With HSE06+D3(BJ)//r2SCAN+rVV10, we obtain for a 6-atom Ru cluster on Si(111), with one CH3 on each top Si atom (lowest form found, unreacted with the surface) (remark: the same calculation in r2SCAN+rVV10 missed its lab check; may include a change of the surface itself; an atom lies within the surface; includes the cost of raising sunken adatoms to the surface; the program warned about an electronic state) a binding energy per atom against isolated adatoms (positive if bound) of -1.71 eV.
With RPBE//r2SCAN+rVV10, we obtain for the reaction O-WF5* + NH3 → O-WF4(NH2)* + HF (co-reactant's ligand exchange; following O-H* + WF6 → O-WF5* + HF; the grafted W is bonded to one O of the surface) on α-cristobalite SiO2(101) with 4.9 single silanols per nm² (1.63 nm² cell) (remark: r2SCAN+rVV10 missed its lab check on barriers; a higher saddle may lie on the way; a lower path may exist) an activation barrier (from the adsorbed state) of 0.89 eV, a transition-state energy (relative to the separated reactants) of 0.85 eV and a reverse barrier (from an intermediate) of 0.29 eV.
With DD-RSH-CAM, we obtain for Sn on Ca's site in CaF2 [Fm-3m] (remark: the host's gap may be too wide) a transition level above valence band (-3/-4) of 11.86 eV and a transition level below conduction band (-3/-4) of 1.48 eV.
Calculations on an O atom (bonded to 1 In and 2 Ga; 2.46 Å from the defect) at interstitial H (charge -1; as H on metal; nearest metals Ga at 1.7 Å, In at 2.3 Å, Ga at 2.5 Å, Ga at 2.6 Å and Zn at 3.1 Å) in amorphous InGaZnO₄ quenched at 270 K/ps with DFT (r2SCAN) (remark: such values missed their lab check; a learned potential made the glass; usually not the lowest form at this charge) yield a quadrupole coupling C_Q of ¹⁷O of 6.13 MHz and a field-gradient asymmetry η of 0.46.
Calculations on the Ge-H pair (Ge_{Al}–Hᵢ) in sapphire (alumina) (charge +1, spin 1/2, about C1 symmetry, nucleus: O with 3 Al at 1.85 to 1.96 Å and 1 Ge at 2.14 Å, 2.14 Å from the atom with the most spin) with hybrid DFT (HSE06) (remark: this charge is never the stable one) yield a net p spin on the atom (in its PAW sphere) of 0.065 electrons.
With DFT (LDA), we obtain for ZrO₂ (polar orthorhombic Pca2₁) doped with Ba on 3.12% of the cation sublattice and charge-balanced by vacancies on 1.56% of O sites ((001) film at -3% biaxial strain, one quasi-random Zr31BaO63 cell, uniform polarization reversal with the polar and spacer layers swapping roles) (remark: the same calculation in r2SCAN+rVV10 missed its lab check; real films switch at far lower fields) an intrinsic coercive field from the path's steepest slope (forward) of 10.5 MV/cm and an intrinsic coercive field from the path's steepest slope (backward) of 6.8 MV/cm.
With one-shot HSE06 on r2SCAN+rVV10 orbitals and geometries, we obtain for a free-standing (100) slab of monoclinic (P21/c) HfO₂ with 3 cation layers (bare) (remark: not checked against measurements; it may have no barrier to the lower form; only metastable; the k-mesh can miss a band edge) an electron affinity (from the bulk band edge, face with the higher vacuum level) of 3.07 eV and an electron affinity (from the bulk band edge, face with the lower vacuum level) of 1.93 eV.
With hybrid DFT (HSE06), we obtain for the Ti-vacancy pair (Ti_{Mg}–Vac_{Mg}) in B1 magnesium oxide (in the lowest form on its migration path) (remark: not checked against measurements) a lowest principal value of the elastic dipole (positive if it expands the crystal) (charge 0) of -0.5 eV, a middle principal value of the elastic dipole (positive if it expands the crystal) (charge 0) of 1.1 eV and a highest principal value of the elastic dipole (positive if it expands the crystal) (charge 0) of 2.2 eV.
Calculations on the reaction PF2O* → PF2* + O* on Mo(110) with optB88-vdW//rev-vdW-DF2 (remark: not checked against measurements) yield a reaction energy (each species adsorbed separately) of -0.81 eV.
With DFT (PBEsol), we obtain for CoSi2 [Fm-3m] (fluorite-type structure, in tension along [100], other stresses relaxed) (remark: past the first instability in r2SCAN) a true tensile stress (at 30% tensile strain) of 31.2 GPa, a true tensile stress (at 32.5% tensile strain) of 33.3 GPa, a true tensile stress (at 35% tensile strain) of 35.2 GPa, a true tensile stress (at 37.5% tensile strain) of 36.8 GPa, a true tensile stress (at 40% tensile strain) of 38.0 GPa and a true tensile stress (at 42.5% tensile strain) of 39.0 GPa.
Calculations on the reaction aniline → C6H7N* (in which its C bonds to the surface's O) on Ru(0001) + (2×2)-O_hcp at θ = 1/4 (1.01 nm² cell) with rev-vdW-DF2//r2SCAN+rVV10 (remark: not checked against measurements) yield a reaction energy (from the separated reactants to the adsorbed products, with the surface annealed) of -1.53 eV.
With ωB97M-V without VV10//ωB97X-D3(BJ), we obtain for gaseous In(O2CH) (name: (formato)indium) a dipole moment of 1.46 D.